Computed values

PBEsol+SOC run on CaSn2Se3(010) slab (C2/m, #12), thickness t = 19.0 Å (remark: doubtful: it includes the strain energy of another functional's geometry) finished: surface formation energy = 0.52 J/m2
HSE12s run on Sc4Ir3 (R-3m), (0001) surface, 7.3 Å film (remark: doubtful: it includes the strain energy of another functional's geometry) finished: surface formation energy = 1.16 J/m2
AM05 run on Pt4Ni3Sn(100) slab (I4/mmm, #139), thickness t = 7.8 Å (remark: doubtful: it includes the strain energy of another functional's geometry) finished: surface formation energy = 2.21 J/m2
HSE06 hybrid DFT run on Ba2SrAg (Pnma), (100) surface, 12.7 Å film (remark: doubtful: it includes the strain energy of another functional's geometry) finished: surface formation energy = 0.42 J/m2
PET-OMat-S (machine-learned potential) run on FePt4Pd(110) slab (P4/mmm, #123), thickness t = 7.7 Å finished: surface formation energy = 1.92 J/m2
r2SCAN meta-GGA run on CsTl2NbTe4 (I-42m), (001) surface, 18.0 Å film finished: surface formation energy = 0.11 J/m2
r2SCAN+rVV10+SOC run on nickel(II) telluride (NiTe) (R3m, #160), (11-20) face, thickness t = 5.2 Å (remark: doubtful: it includes the strain energy of another functional's geometry) finished: surface formation energy = 0.74 J/m2
SOGGA run on V3Mo2Pd(110) slab (P4/mmm, #123), thickness t = 8.7 Å (remark: doubtful: it includes the strain energy of another functional's geometry) finished: surface formation energy = 2.72 J/m2
DFT (PBEsol) run on LuBiO2(11-20) slab (R-3m, #166), thickness t = 5.1 Å finished: surface formation energy = 1.05 J/m2
BEEF-vdW run on Mg5La6Ag(010) slab (Cmmm, #65), thickness t = 16.5 Å (remark: doubtful: it includes the strain energy of another functional's geometry) finished: surface formation energy = 0.92 J/m2
mBEEF run on AgAuAl2O4 (P-6m2), (11-20) surface, 4.3 Å film (remark: doubtful: it includes the strain energy of another functional's geometry) finished: surface formation energy = 1.28 J/m2
SevenNet-l3i5 (machine-learned potential) run on Cr8Ru5(10-11) slab (R-3m, #166), thickness t = 11.8 Å finished: surface formation energy = 2.21 J/m2
HISS run on Sc2Pd3Sn2 (R3m), (11-20) surface, 4.5 Å film (remark: doubtful: it includes the strain energy of another functional's geometry) finished: surface formation energy = 1.26 J/m2
DFT (PBEsol) run on Hf5MnFe4(101) slab (P4/mmm, #123), thickness t = 12.2 Å finished: surface formation energy = 2.98 J/m2
PET-MAD-S 1.6 (machine-learned potential) run on MoRuGe4(100) slab (P21/m, #11), thickness t = 6.3 Å finished: surface formation energy = 1.37 J/m2
EAM (force field) run on Co3Pt4Ni(100) slab (I4/mmm, #139), thickness t = 5.7 Å finished: surface formation energy = 2.53 J/m2